First-principles data

Compound & Space group & System & Theory & Remark & Result \\
\hline
triclinic InSbTe$_{3}$ & #2 & In-site Pb (Pb$_{In}$), 1 out of 6 & PBE+D3(BJ) & doubtful & density of states within about 0.4 eV of the Fermi energy 0.302 states/eV per atom \\
orthorhombic PdGe & - & Ge-site Si (Si$_{Ge}$), doped with 25% silicon & PBE & - & density of states within about 0.4 eV of the Fermi energy 0.289 states/eV per atom \\
orthorhombic HfTiSi$_{4}$ & #22 & neutral vacancy on the Si sublattice (V$_{Si}$) (14-fold site), 36-atom supercell & r2SCAN & - & density of states within about 0.4 eV of the Fermi energy 0.375 states/eV per atom \\
hexagonal NbTiS$_{4}$ & #187 & neutral Nb-on-Ti antisite defect (Nb$_{Ti}$), 24-atom supercell & LDA & doubtful: the cells may differ in a second way, such as a distortion that only some of them made, so their differences needn't come from the stated change & density of states within about 0.4 eV of the Fermi energy 0.642 states/eV per atom \\
trigonal TiMoS$_{2}$Se$_{2}$ & #156 & Se-site As (As$_{Se}$) (next to 3 Ti), 1 out of 8 & r²SCAN+D3(BJ) & - & density of states within about 0.4 eV of the Fermi energy 0.273 states/eV per atom \\
bcc Au & - & substitutional In dopant (In$_{Au}$), 1 out of 32 & PBEsol & doubtful & density of states within about 0.4 eV of the Fermi energy 0.284 states/eV per atom \\
Zr6CO & P312 & - & r2SCAN & - & density of states within about 0.4 eV of the Fermi energy 0.659 states/eV per atom; mixing energy relative to Zr$_{3}$O and Zr$_{3}$C in the P6322 structure -30.26 meV/atom \\
tetragonal LuRu$_{2}$Si$_{2}$ & #139 & - & PBE & - & density of states within about 0.4 eV of the Fermi energy 0.481 states/eV per atom \\
rhombohedral Au$_{5}$Sn & #155 & neutral Sn-on-Au antisite defect (Sn$_{Au}$) (next to 9 Au and 3 Sn), 24-atom supercell & PBEsol & doubtful & density of states within about 0.4 eV of the Fermi energy 0.280 states/eV per atom \\
monoclinic Sn$_{5}$Si$_{9}$ & #8 & Si-site B (B$_{Si}$) (site 4 of 9), 1 out of 27 & r2SCAN & - & density of states within about 0.4 eV of the Fermi energy 0.078 states/eV per atom \\
LiAlPI & R3m & Zn substituting for Li, 25% Zn & r2SCAN & - & density of states within about 0.4 eV of the Fermi energy 0.227 states/eV per atom \\
B1 VC & - & C-site S (S$_{C}$), 1 out of 16 & r²SCAN+rVV10 & - & density of states within about 0.4 eV of the Fermi energy 0.480 states/eV per atom \\
Ba & Im-3m & - & r2SCAN & - & density of states within about 0.4 eV of the Fermi energy 1.305 states/eV per atom \\
Si2CGe & P3m1 & N substituting for C, 11.1% N & PBEsol & - & density of states within about 0.4 eV of the Fermi energy 0.218 states/eV per atom \\
cubic HfRh$_{3}$ & #221 & Hf-site Ta (Ta$_{Hf}$), 1 out of 8 & r²SCAN+SOC & - & density of states within about 0.4 eV of the Fermi energy 0.815 states/eV per atom \\
orthorhombic HfZrTi$_{2}$N$_{4}$ & #47 & Zr-site Nb (Nb$_{Zr}$), 1 out of 4 & PBEsol & - & density of states within about 0.4 eV of the Fermi energy 0.386 states/eV per atom \\
trigonal SrMgCuSb$_{2}$ & #156 & Sb-site Ge (Ge$_{Sb}$) (next to 1 Cu and 3 Mg), 1 out of 12 & PBE & - & density of states within about 0.4 eV of the Fermi energy 0.463 states/eV per atom \\
Ag2Al5 & R-3m & neutral Al vacancy (site 1 of 3), 28-atom cell & SCAN & - & density of states within about 0.4 eV of the Fermi energy 0.317 states/eV per atom \\
cubic CuRh$_{3}$ & #221 & - & PBE & doubtful & density of states within about 0.4 eV of the Fermi energy 1.565 states/eV per atom \\
LiRhAl2 & I4/mmm & neutral Rh vacancy, under +2% of biaxial strain in the (001) plane, 32-atom cell & PBEsol & - & density of states within about 0.4 eV of the Fermi energy 0.358 states/eV per atom \\
NbS$_{2}$ & - & neutral Nb-on-S antisite defect (Nb$_{S}$) in a sheet, 36-atom supercell & optB88-vdW & - & density of states within about 0.4 eV of the Fermi energy 0.601 states/eV per atom \\
CsCl-type LiPd & Pm-3m & Ag substituting for Pd, 1 in 16 & PBEsol & - & density of states within about 0.4 eV of the Fermi energy 0.296 states/eV per atom \\
InGaSbAs & P3m1 & - & PBE & - & density of states within about 0.4 eV of the Fermi energy 0.119 states/eV per atom \\
trigonal GeSi$_{4}$C & #156 & - & GFN1-xTB (tight binding) & - & density of states within about 0.4 eV of the Fermi energy 0.073 states/eV per atom \\
Li2ScAg2 & C2/m & neutral Sc vacancy, 30-atom cell & PBE & - & density of states within about 0.4 eV of the Fermi energy 0.499 states/eV per atom \\
trigonal Nb$_{4}$RuAlC$_{2}$ & #164 & C-site B (B$_{C}$) (site 1 of 3), doped with 25% boron & PBEsol & doubtful: the average over energy may be far from the value at the Fermi level itself, and can even change the other way & density of states within about 0.4 eV of the Fermi energy 0.487 states/eV per atom \\
B27 TiSi & - & neutral vacancy on the Ti sublattice (V$_{Ti}$), 32-atom supercell & PBEsol & - & density of states within about 0.4 eV of the Fermi energy 0.485 states/eV per atom \\
trigonal TiMoC & #156 & neutral Ti self-interstitial (Ti$_{i}$), 27-atom supercell & PBEsol & - & density of states within about 0.4 eV of the Fermi energy 0.519 states/eV per atom \\
ZrTiN2 & P-6m2 & Ta substituting for Zr, 25% Ta & r2SCAN & - & density of states within about 0.4 eV of the Fermi energy 0.354 states/eV per atom \\
orthorhombic TiTaSi$_{4}$ & #22 & - & LDA & - & density of states within about 0.4 eV of the Fermi energy 0.277 states/eV per atom \\
hexagonal SnGe$_{3}$ & #186 & neutral vacancy on the Ge sublattice (V$_{Ge}$) (next to 1 Ge and 3 Sn), 32-atom supercell & rSCAN & - & density of states within about 0.4 eV of the Fermi energy 0.199 states/eV per atom \\
orthorhombic KYPt$_{2}$P$_{2}$ & #25 & neutral H interstitial defect (H$_{i}$), 24-atom supercell & PBE & - & density of states within about 0.4 eV of the Fermi energy 0.465 states/eV per atom \\